DFT results

hydroxylated monoclinic HfO2(-111), with 2.3 terminal OH and 2.3 bridging OH per nm², Cl atom (in AlClHO; bonded to Al) of the adsorbed product of the step O-AlMeCl* + H2O → O-AlCl(OH)* + CH4 (earlier: AlMe2Cl monomer binds at O-H and loses Me as CH4), coverage 0.76 per nm²
functional: HSE06 ΔSCF on r2SCAN+rVV10 geometries
remark: not checked against measurements; the product may have lower forms
core-level Cl 2p3/2 binding-energy shift relative to Cl bonded to Al in gaseous AlMe2Cl: -0.85 eV

α-cristobalite SiO2(101) with a single-silanol density of 4.9 nm⁻², band of the symmetric C-H stretch of CH3 bonded to Si (3 modes per cell) at the reacting site before the step O-SiMe3* + ZrCp(NMe2)3 → O-Zr(C5H5)(NMe2)2* + SiMe3(NMe2) (earlier: SiMe3(NMe2) binds at O-H and loses NMe2 as HNMe2), in-plane cell area of 1.6 nm²
functional: PBEsol
remark: not checked against measurements; rough, from few k-points
in-plane infrared intensity I_x + I_y per cell: 6.8 km/mol

bare α-Al2O3(0001), etch step SF6(g) → 3 F (each on 1 Al) + SF3 (near the surface, with no covalent bond to it), where the SF3 is held as a cation (SF6 breaking its S-F bond), 1.37 nm² cell
functional: RPBE//r2SCAN+rVV10
remark: not checked against measurements; a spin crossing wasn't calculated; the saddle may be that of another motion
energy barrier from the adsorbed state: 0.18 eV
relative energy of the transition state, with the separated reactants as zero: 0.35 eV
E_a,rev: 3.14 eV
highest overall barrier between any state and a later state on the energy profile: 0.35 eV

3C-SiC (space group F-43m), Ni on Si's site, 3C polytype, charge 0, spin 1, about Cs symmetry, nucleus: Si with 4 C at 1.88 to 1.90 Å, 3.09 Å from the atom with the most spin
functional: r2SCAN on HSE06 geometries
integrated spin magnetization in the atom's Voronoi volume: 0.005 electrons

Mg at the Σ3(110) twist GB in bcc Mo, solute concentration per unit boundary area: 1.19 nm⁻²
functional: RPBE
remark: the same calculation in r2SCAN missed its lab check; the solute's site lies off the boundary plane
strongest-binding-site segregation energy, relative to the most stable site in bulk Mo (negative if bound): 0.05 eV

diamond cubic Si (space group Fd-3m), In on Si's site next to Te on Si's site, net spin 0 μB at charge +1 and 1 μB at charge 0
functional: r2SCAN
remark: depends on the cell's size; such energies were too low in their lab check
vertical photoionization energy for electron emission from charge state 0: 0.08 eV
vertical transition energy for radiative hole capture, initial charge state 0: 0.69 eV
vertical hole photoionization energy of the defect in charge state +1: 0.74 eV

bare Ir(111), band of the C-H stretch of CH3 bonded to N (the highest in wavenumber of 3 such; 2 modes per cell) at the reacting site before the step NMe2* + H* → HNMe2 (earlier: HNMe2 dissociates at a bond to H), 1.0 nm² cell
functional: r2SCAN+rVV10
remark: such values missed their lab check in r2SCAN+rVV10
harmonic band position averaged over modes with intensities as weights: 3011 cm^-1
anharmonic frequency (Morse estimate): 2863 cm^-1
ω_harm (D in place of H): 2205 cm^-1

CH3CH2I adsorbed on Ru(0001) precovered with 1.9 (Cp) per nm², 1.59 nm² cell
functional: rev-vdW-DF2
Bader charge on the adsorbate (net): 0.01 e
Δφ on adsorption: -0.31 eV
highest harmonic vibrational frequency of the adsorbate: 3036 cm^-1

acac loss from adsorbed Rh(acac)(CO)2, giving Rh(CO)2* and acac*, over Rh(111) at a precoverage of 5.1 C2H5 per nm², 1.57 nm² cell, acac: acetylacetonate
functional: harmonic transition-state theory on RPBE//rev-vdW-DF2
remark: the barrier may be too high, as the path starts above the reactants' lowest state; a lower path may have been missed; may be too fast, as any rise to the separated fragments isn't counted
log10 of the reactive uptake coefficient at 300 °C, excluding site blocking by the layer: -49.1

zinc-blende SiGe, C-vacancy pair (C_{Si}–V_{Ge}), ordered compound, not a random alloy, M_tot(q = -1) = 1 μB, M_tot(q = -2) = 0 μB
functional: HISS
remark: the same atoms are lower as another defect; such values missed their lab check
vertical photoionization energy for electron emission from charge state -2: 0.39 eV
vertical transition energy for radiative hole capture, initial charge state -2: 0.96 eV
vertical hole photoionization energy of the defect in charge state -1: 1.32 eV

neutral aqueous hydrolysis of Si(GeH3)3–OH (a cluster mimicking SiGe) at the Si–O bond, associative route in pure H₂O, 3 explicit waters in addition to the reactants
functional: r2SCAN-D4/SMD//B3LYP-D4
remark: this method missed its lab check
G_rel of the reactant complex (RC) at 25 °C, with the infinitely separated reactants set to zero: 8.9 kJ/mol
ΔG(INT) vs. separated reactants (adduct, 25 °C): 72.4 kJ/mol
Gibbs energy ΔG of the post-reactive complex relative to the reactants at infinite separation (25 °C): 6.8 kJ/mol

W2C (tungsten carbide) (space group P-31m, trigonal), Re interstitial migration
functional: r2SCAN
QTAIM charge of Re in the ground-state configuration: 0.17 e
Re magnetic moment in the lowest-energy configuration: 0 μ_B
ΔV_rel (ground state): 16.1 Å3
shortest Re–C interatomic distance in the most stable configuration: 2.14 angstrom
shortest Re–W interatomic distance in the most stable configuration: 2.38 angstrom

solid Re(Me)4O, molecular crystal, space group C2/c, 2 formula units per primitive cell
functional: r2SCAN-D4//rev-vdW-DF2
remark: the same calculation in rev-vdW-DF2 missed its lab check on differences between like compounds
magnitude of the static lattice energy (vibrations neglected): 73.3 kJ/mol
sublimation enthalpy ΔH_sub at 298 K: 67.3 kJ/mol
ΔE_disp (D4 part of the static sublimation energy): 39.1 kJ/mol

substitutional F at the O site in amorphous Ga2O3, mean across sites
functional: HSE06 (relaxed in HSE06)
remark: a learned potential made the glass; not checked against measurements; a lower hop is often missed; one hop doesn't show how mobile it is
lowest E_m for one F hop, q = +1: 1.39 eV